monoclinic Cs2Ge2Br3I3 (space group Cm), -2.4% biaxial strain in the (001) plane by GGA-PBEsol (remark: doubtful) -> energy relative to the unstrained cell 6.080 meV/atom
InGaSe2 (space group I222), +0.5% uniaxial strain along [010] by MACE-MPA-0 (machine-learned potential) -> energy relative to the unstrained cell 0.077 meV/atom, uniaxial stress, positive in tension 0.182 GPa
Ti3MoCN3 (space group Amm2), -3% biaxial strain in the (001) plane, other dimensions held by GFN1-xTB (tight binding) -> energy relative to the unstrained cell 27.53 meV/atom, mean in-plane stress, positive in tension -17.63 GPa
tetragonal scandium indium gallium nitride Sc2In3GaN6 (space group P4mm), -2.4% uniaxial strain along [001] by GGA-PBE -> energy relative to the unstrained cell 4.651 meV/atom, uniaxial stress, positive in tension -5.184 GPa
SrPbTi2O6 (space group I-42m), +1% biaxial strain in the (001) plane by GGA-PBEsol -> energy relative to the unstrained cell 2.120 meV/atom, mean in-plane stress, positive in tension 3.114 GPa
MoTaS2Se2, freestanding sheet, +0.5% biaxial strain in its plane by MACE-MPA-0 (machine-learned potential) -> energy relative to the unstrained cell 0.572 meV/atom, mean in-plane stress, positive in tension 0.555 N/m
rhombohedral sodium ytterbium sulfide NaYbS2 (space group R-3m), -2% uniaxial strain along [0001] by LAK (remark: 4f levels left out) -> energy relative to the unstrained cell 1.759 meV/atom, uniaxial stress, positive in tension -1.311 GPa
Sr2PtTeO6 (space group I4/m), +1.5% biaxial strain in the (100) plane, other dimensions held by GGA-PBE (remark: doubtful) -> energy relative to the unstrained cell 5.642 meV/atom